DFT results

* CoFe4Ni3 (space group C2): GGA-PBEsol volume 11 Å³/atom
* PdCo2PtGe2 (space group Amm2), at 1.5 GPa: vdW-DF2 net magnetic moment 0.0 μB/atom
* MgGeP2 (space group I-42d): PBEsol+D3 hole mass (harmonic mean over directions) 0.276 m_e
* MgSnAs2O8 (space group C2/m): HSE06+BSE refractive index at 589 nm with excitons 1.871
* CO2 (space group Pbcn), at 1.5 GPa: G0W0+BSE binding energy of the lowest direct exciton 4.198 eV, refractive index at 589 nm with excitons 1.473; vs expt.: CO2 (solid, Pa-3) at ambient pressure: refractive index 1.41 (at 589 nm)
* AsSb2Te4 (space group R-3m): BEEF-vdW volume 33 Å³/atom
* Ca2Lu2O5 (space group P4/mmm): mBJ mean electron effective mass 1.61 m_e
* CdBr2, two-dimensional structure: DFT-LDA mean electron effective mass 0.33 m_e
* CaLaPd2As2 (space group P-3m1), -2.25% biaxial strain in the (0001) plane, other dimensions held: SevenNet-l3i5 (machine-learned potential) energy relative to the unstrained cell 16.89 meV/atom, mean in-plane stress, positive in tension -5.725 GPa
* BaFe2N4O14 (space group C2/c): r²SCAN density of states within about 0.4 eV of the Fermi level 0.177 states/eV per atom, spin polarisation near the Fermi level -4.76 %, largest spin moment on one atom 3.749 μB
* Ba2SrCu3As3 (space group R32), R32 order with 42% unlike pairs: HSE (remark: doubtful: it includes the strain energy of another functional's geometry) formation energy -0.9 eV/atom
* MgSn5O6 (space group P4mm): MACE-MPA-0+D3(BJ) (machine-learned potential) bulk modulus 51 GPa
* delafossite AgAlO2 (space group R-3m), +1.5% uniaxial strain along [11-20], other dimensions held: WC (remark: doubtful) hole mass (harmonic mean over directions) 1.240 m_e
* anti-La2O3-type Mg3N2: B3PW91 calculated smallest direct gap 3.204 eV; vs expt.: Mg3N2 (anti-bixbyite, Ia-3): band gap 2.8 eV
* C4H6O2 (space group P21/c): r²SCAN+D3(BJ)-ATM volume 9 Å³/atom
* La2Co17 (space group R-3m): PET-OMat-S (machine-learned potential) volume 13 Å³/atom